DFT results

Formula  Space group  System  Theory  Remark  Result
HfZrO4  Pc  La on Zr's site next to Sc on Hf's site, polar orthorhombic phase, Hf and Zr in alternate (001) planes, charge -1, spin 1/2, about C1 symmetry, nucleus: O with 1 O at 2.09 Å, 1 Hf at 2.16 Å, 2 Zr at 2.18 to 2.23 Å and 1 Sc at 2.40 Å, 2.09 Å from the atom with the most spin  r²SCAN on HSE06 geometries  this charge is never the stable one; in a test radical the isotropic part was over 25% off the all-electron value  a_iso(¹⁷O) -89.4 MHz; anisotropic ¹⁷O hyperfine coupling constant b (A∥ = a + 2b) -61.5 MHz
θ-alumina  -  Si–N defect pair (Si_Al–N_O), charge +1, spin 1/2, on the Al site with 4 O at a mean 1.77 Å and the O site with 3 Al at a mean 1.79 Å, about C1 symmetry, nucleus: O with 3 Al at 1.77 to 1.88 Å, 2.58 Å from the atom with the most spin  DFT-HSE06  -  a_iso(¹⁷O) -22.3 MHz; anisotropic ¹⁷O hyperfine coupling constant b (A∥ = a + 2b) -11.5 MHz; nuclear quadrupole coupling constant of ¹⁷O 2.83 MHz; nuclear quadrupole coupling asymmetry η 0.42; atomic spin population (Voronoi partitioning) 0.065 electrons; s-orbital spin population in the atom's PAW sphere 0.003 electrons
HfO2  Pca21  F on O's site next to La on Hf's site, charge +1, spin 1/2, on the O site with 3 Hf at a mean 2.10 Å, about C1 symmetry, nucleus: O with 3 Hf at 2.03 to 2.14 Å, 4.54 Å from the atom with the most spin  DD-PBE0 on HSE06 geometries  a lower, rearranged state exists; the electron may be partly the host's own  a_iso(¹⁷O) -2.69 MHz; anisotropic ¹⁷O hyperfine coupling constant b (A∥ = a + 2b) -3.60 MHz; nuclear quadrupole coupling constant of ¹⁷O 1.46 MHz; atomic spin population (Voronoi partitioning) 0.020 electrons
rutile GeO2  P42/mnm  Y on Ge's site, charge 0, spin 1/2, about Cs symmetry, nucleus: O with 3 Ge at 1.87 to 1.92 Å, 2.52 Å from the atom with the most spin, mean of 2 alike  DFT-HSE06  -  a_iso(¹⁷O) -3.90 MHz; anisotropic ¹⁷O hyperfine coupling constant b (A∥ = a + 2b) -6.95 MHz; nuclear quadrupole coupling constant of ¹⁷O 7.43 MHz; nuclear quadrupole coupling asymmetry η 0.03; atomic spin population (Voronoi partitioning) 0.035 electrons; s-orbital spin population in the atom's PAW sphere 0.001 electrons